DFT results

At the SevenNet-0 (machine-learned potential) level, AlNO4 [P3121] shows a bulk modulus B of 61 GPa.

According to MACE-MPA-0 (machine-learned potential), Na6Se5O [P3] (remark: doubtful) has a bulk modulus B of 20 GPa.

At the PET-MAD-S 1.6 (machine-learned potential) level, CsGaF4 [I-4m2] shows a bulk modulus B of 20 GPa.

At the EAM (force field) level, CoAg2Cu [P2/m] shows a bulk modulus B of 135 GPa.

At the PET-OMat-S+D3(BJ) (machine-learned potential) level, CdHgCl2Br2 [P21/m] shows a bulk modulus B of 18 GPa.

According to GGA-PBE, CuNiSn [I4/mmm] has a bulk modulus B of 119 GPa.

According to SevenNet-0 (machine-learned potential), Pt3Al7 [Im-3m] has a bulk modulus B of 120 GPa.

At the MACE-MPA-0 (machine-learned potential) level, Ba2TaZrO6 [P4/mmm] shows a bulk modulus B of 152 GPa.

At the MACE-MPA-0 (machine-learned potential) level, AlLuTa2O8 [P2] shows a bulk modulus B of 182 GPa.

At the GGA-PBEsol level, CdPb3TeSe3 [Cm] (remark: doubtful) shows a bulk modulus B of 36 GPa.

According to PET-OMat-S (machine-learned potential), mu-Nb7Fe6 has a bulk modulus B of 156 GPa.

According to GGA-PBEsol, polar orthorhombic zirconia has a bulk modulus B of 209 GPa. Experimentally, ZrO2 (ZrO2 type, 7-coordinated, P21/c) has a bulk modulus of 210 GPa.